Simulation summary

TiBr4 adsorbate on the Al termination of Al3Ti(110) with an existing CH3 adlayer (7.1 CH3 nm⁻²), 1.4 nm² cell; r2SCAN+rVV10//rev-vdW-DF2 (remark: the layer has a lower arrangement that the search missed; the search may have missed a lower arrangement of the layer; the layer is metastable; a rough estimate, and no saddle); adlayer penetration energy, referenced to the gas-phase molecule: 0.80 eV